Calculated properties

Compound & Symmetry & System & Theory & Result \\
\hline
Cu4ZnHgGe2S2Se6 & Cm & +1.5% biaxial strain in the (001) plane & SevenNet-l3i5+D3(BJ) (machine-learned potential) & energy relative to the unstrained cell 2.818 meV/atom; mean in-plane stress, positive in tension 1.392 GPa \\
RuNi3Cu3 & I4mm & - & DFT-PBEsol & volume 11.3 Å³ per atom \\
Ti2InGe & P4/mmm & - & PBEsol+DMFT & largest lasting moment of a d shell in the paramagnet 0.139 μB; largest instantaneous moment of a d shell 1.630 μB; mass enhancement of the quasiparticles 1.213 \\
Zr3NbAl2N2 & P3m1 & - & DFT-r2SCAN & density 5.900 g/cm³; mean distance to the nearest neighbour 2.409 Å; lattice constant a 3.189 Å; lattice constant c 14.33 Å; mean distance from the Zr site to its 3 nearest neighbours 2.253 Å \\